Formula  Case  Theory  Remark  Result
HfO$_{2}$($\bar{1}$11) (monoclinic, hydroxylated, 2.3 terminal OH nm⁻² + 2.3 bridging OH nm⁻²)  surface Hf atom (bonded to 6 O, and to Br of the adsorbate; 1.6 Å below the adsorbate-free surface's top heavy atom; one of 3 alike) beside reacted SiBr4 (split into Br3Si (on Hf and O) and Br (on Hf)), surface coverage 0.76 nm⁻²  r2SCAN ΔSCF on r2SCAN+rVV10 geometries  its lab check passed, but had no case like this; its calibration, in a metal, may not carry over; other products may be lower; less sure for a transition metal in a compound  core-level Hf 4f7/2 binding energy (from the vacuum level of the adsorbate-free surface, calibrated to one measured line) 21.61 eV
bare zinc-blende ZnS(110)  Hf atom (bonded to 4 Cl, and to 2 S and Zn of the surface) of intact adsorbed HfCl4, coverage 0.82 per nm²  PBEsol ΔSCF on r2SCAN+rVV10 geometries  its lab check passed, but had no case like this; its calibration, in a metal, may not carry over; less sure, as electrons probably drifted into a level that the hole pulls down; less sure for a transition metal in a compound  core-level Hf 4f7/2 binding energy (from the vacuum level of the adsorbate-free surface, calibrated to one measured line) 22.33 eV
a-Si$_{2}$N$_{2}$O carrying 1.7 NH$_{2}$, 3.4 OH and 3.4 NH groups per square nanometre  Hf atom (bonded to 4 N, and to O of the surface) of intact adsorbed Hf(NMe2)4, surface coverage 0.85 nm⁻²  HSE06 ΔSCF on r2SCAN+rVV10 geometries  its lab check passed, but had no case like this; one small patch, and a learned potential made the glass; the surface is metastable, as it has a lower form; its calibration, in a metal, may not carry over; less sure for a transition metal in a compound  core-level Hf 4f7/2 binding energy (from the vacuum level of the adsorbate-free surface, calibrated to one measured line) 20.28 eV
non-crystalline Ta$_{2}$O$_{5}$ carrying 4.7 OH per nm² of surface  Hf atom (in C8H26HfN4; bonded to 4 N, and to 2 O of the surface) of reacted Hf(NMe2)4 (turned into C8H26HfN4 (with H2 from the slab, on O)), surface coverage 0.79 nm⁻²  PBEsol ΔSCF on r2SCAN+rVV10 geometries  its lab check passed, but had no case like this; one small patch, and a learned potential made the glass; the surface is metastable, as it has a lower form; its calibration, in a metal, may not carry over; other products may be lower; less sure for a transition metal in a compound  core-level Hf 4f7/2 binding energy (from the vacuum level of the adsorbate-free surface, calibrated to one measured line) 20.60 eV
hydroxylated α-Al2O3(0001), with 15.3 bridging OH per nm²  Hf atom (in a molecule with no bond to the surface; bonded to 4 N) of intact adsorbed Hf(NEtMe)4, coverage 0.73 per nm²  r2SCAN ΔSCF on r2SCAN+rVV10 geometries  its lab check passed, but had no case like this; its calibration, in a metal, may not carry over; less sure for a transition metal in a compound  core-level Hf 4f7/2 binding energy (from the vacuum level of the adsorbate-free surface, calibrated to one measured line) 19.83 eV
0.5 ML O(3-fold hollow)/W(110)-(2×1)  Hf atom (in Cl3Hf; bonded to 3 Cl, and to 2 O of the surface) of reacted HfCl4 (split into Cl3Hf (on O and W) and Cl (on W)), surface coverage 0.88 nm⁻²  PBEsol ΔSCF on r2SCAN+rVV10 geometries  its lab check passed, but had no case like this; its calibration, in a metal, may not carry over; other products may be lower; less sure for a transition metal in a compound  core-level Hf 4f7/2 binding energy (from the Fermi level, calibrated to one measured line) 16.24 eV